DFT results

compound, space group, case, theory, remark, electron affinity (EA) [eV], lab value
BiSbTe3, -, two-dimensional (2D) nanosheet, AM05, doubtful, 4.19, -
GaAlAs2, "Pmn21, #31", "(110) face, 10.8 Å thick layer", PBE+SOC, -, 3.93, -
O'3-NaNiO2, C2/m, "(100) surface, 10.1 Å film", optB88-vdW, -, 5.29, -
cubic BAs, "F-43m, #216", "(110) face, 15.3 Å thick layer", PBE+D3(BJ), -, 4.68, -
KYS2, "R-3m, #166", "(11-20) face, 4.1 Å thick layer", SCAN, -, 2.05, -
P2S3, "P-1, #2", "two-dimensional (2D) nanosheet, number of layers: 2", PBE+D3(BJ), -, 3.54, -
V4GaS8, "F-43m, #216", "(001) face, 4.8 Å thick layer", r²SCAN, doubtful, 5.06, -
Sb4Se3S3, P2/m, "sheet, 1 layer", HSE, -, 4.81, -
HfZrO4, "P21/m, #11", "(010) face, 3.6 Å thick layer", GGA-PBEsol, -, 2.59, -
AgAlSSe, Cc, "(010) surface, 4.2 Å film", PBE0@PBE, -, 2.91, -
Ga2AlP3, I-4m2, "(100) surface, 3.9 Å film", HSE06@PBE, -, 3.45, -
2H-GaP, -, "(11-20) face, 7.7 Å thick layer", rSCAN, -, 3.85, GaP (F-43m): electron affinity 4 eV (300 K)
SnS, "Pnma, #62", "(110) face, 5.6 Å thick layer", HSE06@PBE, -, 4.14, "SnS (Pnma): electron affinity 3.65 eV (single crystal, 300 K, XPS and IPES)"
CSi3, P3m1, "(11-20) surface, 3.4 Å film", PBE+D3(BJ), -, 4.44, -
PtSTe, -, sheet, GGA-PBEsol, doubtful, 3.80, -
GaS, -, "neutral Ga vacancy in a sheet, 36-atom cell", GGA-PBE, doubtful, 6.02, -